{"compound": "luzonite-type Ga3AlAs4", "system": "Pt_Ga center, an ordered alloy", "method": "DD-RSH-CAM", "distance between Pt and its nearest neighbor As in the +1 charge state [Å]": 2.40, "distance of the Pt atom from the lattice site, charge +1 [Å]": 0.24, "distance between Pt and its nearest neighbor As in the 0 charge state [Å]": 2.40, "distance of the Pt atom from the lattice site, charge 0 [Å]": 0.22, "distance between Pt and its nearest neighbor As in the -1 charge state [Å]": 2.42, "distance of the Pt atom from the lattice site, charge -1 [Å]": 0.20}